Simulation summary

In in I4/mmm, +3% uniaxial strain along [100], other dimensions held / AM05 / theoretical VBM–CBM gap 0.00 eV [experiment: unstrained In (I4/mmm): band gap = 0 eV (a metal, no gap)]
hexagonal zinc sulfide, (0001) in-plane biaxial strain of +2.25% / HSE06@PBE / theoretical lowest direct band-gap energy E_dir 3.315 eV [experiment: unstrained ZnS (2H, P63mc): band gap = 3.91 eV (2 K, gap at Gamma)]
GaAlBAs3 in P3m1, no. 156 / DFT-LDA / volume 19.5 Å3/atom
Tl2SiF6 (thallium hexafluorosilicate) in Fm-3m, no. 225 / GGA-PBEsol / conduction-band effective mass 0.53 m_e
CaCu2 in I4/mmm, no. 139 / PW91 / mean density of states in a window of roughly ±0.2 eV centred on EF 0.435 states/eV per atom / Fermi-surface average of vF 5.667 10⁵ m/s
W (tungsten) / r²SCAN / resistivity ρ at 300 K 5.1 micro-ohm cm [experiment: resistivity = 5.6 μΩ cm (bcc, 298 K)]
MgRh2O4 in Fd-3m, on the lattice of MgAl2O4 / HSE06@PBE / theoretical VBM–CBM gap 3.23 eV
hexagonal close-packed lutetium / GGA-PBE (remark: without LO-TO splitting) / highest Γ-point phonon frequency 121 1/cm